Calculated properties

With HSE, we obtain for ScCr2Te4 (110) (C2/m) (11.3 Å thick film) (remark: doubtful: it includes the strain energy of another functional's geometry) a surface energy σ of 0.49 J/m^2.

Calculations on the In(Si) defect in Nb4AlSiC2 (P-6m2) (1 in every 4 substituted) with GGA-PBEsol yield a substitutional energy of 1.26 eV.

With r²SCAN, we obtain for the neutral Si(Ge) defect in SnGe2Si5 (I-42m) (32-atom cell, chemical potentials of the pure elements) a formation energy of 0.00 eV.

With HISS, we obtain for the neutral Vac(Zn) defect (site 1 of 2) in Zr4Zn3Al (P4/mmm) (supercell size: 32 atoms) a near-Fermi-level density of states (DOS, window half-width ≈ 0.4 eV) of 0.553 states/eV per atom.

Calculations on the (001) surface of AgPbAsS3 (P21/c) (10.9 Å film) with HISS+SOC (remark: doubtful: it includes the strain energy of another functional's geometry) yield a surface energy σ of 0.26 J/m^2.

With MACE-MPA-0 (machine-learned potential), we obtain for Ga2Ge2O7 (P2_1/c) a VRH shear modulus G of 49.94 GPa, a Young's modulus E in the Hill approximation of 127.9 GPa, a VRH Poisson's ratio of 0.280, a polycrystalline longitudinal elastic wave velocity vl of 5.823 km/s, a polycrystalline shear wave velocity of 3.218 km/s and a θD from elastic constants of 461.0 K.

Calculations on the Nb(Al) defect in trititanium aluminide (Ti3Al) (P6_3/mmc) (1 in every 6 substituted) with r²SCAN yield a substitutional energy of 1.96 eV.

Experimentally, undoped SiO2 (quartz, P3121) has a band gap of 9.0 eV (approximate). With rMS-RPBEl, we obtain for the Mg(Si) defect in silica (SiO2) (I-42d) (1 in every 16 substituted) a computed maximum gap around the Fermi energy of 5.533 eV and a computed HOMO-LUMO gap of 0.630 eV.

Calculations on the F(O) defect (site 1 of 3) in Sr2CoReO6 (P2_1/c) (1 in every 24 substituted) with r2SCAN+rVV10 (remark: not the ground state; doubtful: it includes the strain energy of another functional's geometry) yield a substitutional energy of -0.52 eV.

With GGA-PBEsol, we obtain for CaMgTi2O6 (Pmn21) (remark: doubtful: the cell and its end members may not have kept one structure) a ΔH_mix relative to CaTiO3 (Pnma) and MgTiO3 (Pnma) of 18.95 meV/atom.

Calculations on MoPt (101) (P4/mmm) (11.3 Å thick film) with MEAM (force field) yield a surface energy σ of 2.27 J/m^2.

With LDA, we obtain for Hf2SiGe (P4/mmm) a near-Fermi-level density of states (DOS, window half-width ≈ 0.4 eV) of 0.274 states/eV per atom, a VRH shear modulus G of 50.86 GPa, a Young's modulus E in the Hill approximation of 135.6 GPa, a VRH Poisson's ratio of 0.334, a polycrystalline longitudinal elastic wave velocity vl of 4.453 km/s and a polycrystalline shear wave velocity of 2.225 km/s.

Calculations on the neutral Sb(Bi) defect (site 1 of 3) in Bi5Sb7 (Cm) (36-site supercell, μ_Bi at the Bi-rich limit) with MS0 (remark: doubtful: it includes the strain energy of another functional's geometry) yield a formation energy of 0.00 eV.

Calculations on TiWNi2Si2 (100) (P2_1/m) (12.1 Å thick film) with r²SCAN yield a surface energy σ of 2.81 J/m^2.

Calculations on the neutral Vac(Se) defect (next to 3 In and 1 Sn) in SnGeIn4Se8 (R3m) (supercell size: 28 atoms) with GGA-PBEsol yield a near-Fermi-level density of states (DOS, window half-width ≈ 0.4 eV) of 0.158 states/eV per atom.

Calculations on Li substituting for Cr (14-fold site) in Cr (Pm-3n) (1 in 32) with HSE yield a substitutional energy of 2.53 eV.

With HSE, we obtain for the W(Sn) defect in rock-salt tin telluride (Fm-3m) (1 in every 16 substituted) (remark: doubtful: it includes the strain energy of another functional's geometry) a substitutional energy of 3.30 eV.

With optPBE-vdW, we obtain for HfIrPtNi (Pmmm) a near-Fermi-level density of states (DOS, window half-width ≈ 0.4 eV) of 0.673 states/eV per atom, an electron spin polarization in an energy window around EF of -7.05 % and a largest on-site spin moment of 0.177 μ_B.

Calculations on Si substituting for Ge in TiRh4Zn2Ge (P4/mmm) (1 in 4) with r²SCAN yield a near-Fermi-level density of states (DOS, window half-width ≈ 0.4 eV) of 0.312 states/eV per atom.

With r²SCAN, we obtain for the Li(Mg) defect (site 2 of 2) in Mg3ZnO4 (C2/c) (1 in every 12 substituted) (remark: doubtful: the moment doesn't fit the electron count, so bands are partly filled on this k-mesh) a total magnetic moment per cell of 0.819 μ_B and a largest on-site spin moment of 0.149 μ_B.

Calculations on the Sb(Ca) defect in beta-calcium tetraborate (1 in every 4 substituted) with PBEsol+D3 yield a total magnetic moment per cell of 1 μ_B and a largest on-site spin moment of 0.641 μ_B.

Calculations on CsKLiSb (P2_1/m) with PBEsol+D3 (remark: doubtful: it includes the strain energy of another functional's geometry) yield a formation energy per atom of -0.57 eV atom⁻¹.

With r²SCAN, we obtain for MgHg2S3 (Imm2) a CBM effective mass of 0.13 mₑ.

Calculations on Ca substituting for Mg in MgAuCuO4 (Imma) (1 in 4) with r2SCAN+D3(BJ)-ATM+SOC (remark: doubtful: it includes the strain energy of another functional's geometry) yield a substitutional energy of -0.80 eV.